DFT results

AgBaCoH6 in F-43m, on the lattice of NaBaCoH6 by HSE06 -> average nearest-neighbor distance 1.804 Å, Ag-site bond length averaged over the 12 nearest neighbours 2.695 Å
VPb2 in Fddd, on the lattice of TaPb2 by r2SCAN -> average nearest-neighbor distance 2.925 Å, V-site bond length averaged over the 10 nearest neighbours 2.986 Å
PbGe3O8 in C2/m, on the lattice of SnGe3O8 by r2SCAN -> average nearest-neighbor distance 1.889 Å, Pb-site bond length averaged over the 6 nearest neighbours 2.096 Å
La6Cu2ZnAg3 in I4mm, on the lattice of Y6Cu2ZnAg3 by PBEsol -> average nearest-neighbor distance 3.019 Å, average distance from the La site to its first coordination shell 3.199 Å